Calculated properties

gas-phase dissociative electron attachment e⁻ + MeCp → C6H6⁻ (SMILES CC1=CC=C[C]1) + H, parent molecule: methylcyclopentadienyl radical / B2GP-PLYP-D3(BJ)//ωB97X-D3(BJ) (remark: not checked against measurements) / thermochemical threshold energy at 0 K: 3.14 eV
ionizing electron–Al(NH2)3 collision producing Al(NH2)2 + NH2⁺ + 2e in the gas phase / PBE0-D3(BJ)//ωB97X-D3(BJ) (remark: not checked against measurements) / thermochemical threshold energy at 0 K: 15.47 eV
gas-phase dissociative electron attachment e⁻ + TaCl4(acac) → TaCl3(acac)⁻ + Cl, acac: acetylacetonato / B2GP-PLYP-D3(BJ)//ωB97X-D3(BJ) (remark: not checked against measurements) / thermochemical threshold energy at 0 K: 2.36 eV
the gas-phase dissociative ionization e⁻ + Rh(CO)(CNMe) → Rh(CNMe)⁺ + CO + 2 e⁻, CNMe: methyl isocyanide / PBE0-D3(BJ)//ωB97X-D3(BJ) (remark: not checked against measurements) / thermochemical threshold energy at 0 K: 8.43 eV